DFT results

- chalcostibite copper antimony disulfide (100) surface, 12.0-Å-thick slab: HSE06 hybrid DFT EA 4.69 eV [observed: CuSbS2 (Pnma): electron affinity 3.43 eV (XPS)]
- FeSb₂ (iron diantimonide) [Pnnm], (001) surface plane, 4.7-Å-thick slab: PET-OMAD-S (machine-learned potential) surface energy σ 1.06 J/m^2
- KO4Cl, (001) film, about 7 Å thick: LAK computed minimum direct band gap 6.184 eV
- Bi₄Se₄I₃Br [Pm]: r2SCAN meta-GGA average bond length from I to its 2 closest atoms 3.229 angstrom, average bond length from Br to its 2 closest atoms 3.050 angstrom